DFT results

Q: What does HSE06 hybrid DFT give for interstitial C near the interface of SiO2 on the polar faces of 4H-SiC (model 3) (0.6 Å into the amorphous SiO2 from interface 2, the C face, (000-1), of 4H-SiC against SiO2, bonded to 1 C + 1 O at charge +2, bonded to 1 C + 1 H + 1 O + 1 Si at charge -2) (remark: one site in one model; a metastable level; includes a wider rearrangement of the stack; this method missed its lab check)?
A: The trap energy E<sub>T</sub> − E<sub>V</sub> for the +1/0 transition, with respect to the a-SiO<sub>2</sub> valence band is 2.94 eV and the trap level (+1/0) below E<sub>C</sub> of a-SiO<sub>2</sub> is 4.53 eV.